DFT results

rutile germanium dioxide, under uniaxial strain of +2% in the [100] direction | MACE-MPA-0 (machine-learned potential) | strain energy 2.232 meV per atom | σ_uniaxial (tensile > 0) 3.636 GPa
TaNbP2 (Imm2, no. 44), +4.5% shear, axes [010] and [001] | PET-OMAD-S (machine-learned potential) | strain energy 9.870 meV per atom | shear stress τ 4.518 GPa
LiBi8InTe14 (P2/m, no. 10), under uniaxial strain of -3% in the [010] direction | PBE+D3(BJ) | strain energy 4.622 meV per atom | σ_uniaxial (tensile > 0) -1.531 GPa
In2GaAsSb2 (Imm2, no. 44), under uniaxial strain of +0.75% in the [010] direction | PET-OMAD-S+D3(BJ) (machine-learned potential) | strain energy 0.329 meV per atom | σ_uniaxial (tensile > 0) 0.473 GPa